* Ar diffusion along the Σ5 (210)[001] symmetric tilt grain boundary in fcc Rh: DFT (PBEsol) (remark: the same calculation in r2SCAN missed its lab check) relative energy of substitutional Ar, referenced to the most stable Ar state there 0.31 eV, energy difference between the substitutional Ar–vacancy pair on Rh sites and the most stable state of Ar there 0.00 eV, energy of the Ar interstitial/interstitialcy relative to the lowest-energy Ar configuration there 1.43 eV